Calculated properties

* Pt8Ta (space group I4/mmm, no. 139): GGA-PBEsol computed bandgap energy 0.00 eV
* K3OBr (space group P4/mbm, no. 127), neutral Br vacancy (V_{Br}), 30-atom cell, from the pure elements: DFT-LDA (remark: doubtful: it includes the strain energy of another functional's geometry) formation enthalpy 4.28 eV